DFT results

Mg₂Pd₄SnBi (No. 166); r2SCAN; unscreened free-electron (Drude) plasma energy: 6.05 eV; lowest-energy plasmon: 13.84 eV; negative of the ratio of the real to the imaginary part of the permittivity at 633 nm: 0.06; percentage of solar radiation absorbed by an opaque slab: 39 %; visible transmittance T_vis at a film thickness of 10 nm: 36 %; width of the hyperbolic frequency range: 0.00 eV